Calculated properties

HISS gives the point defect Se(O) in monoclinic hafnium oxide (O site with 3 Hf ligands, mean bond length 2.08 Å, net spin moment 0 μB when the charge is 0 and 1 μB when it is -1) (remark: from an extrapolated curve; such barriers missed their lab check, and real ones can be far lower) a Marcus barrier for electron capture in charge state 0 of 0.10 eV.